Calculated properties

MgYPt2P2 in P6_3/mmc, No. 194, Lu_Y, 1 in 6 by PET-OMAD-S (machine-learned potential) => substitution energy 0.6 eV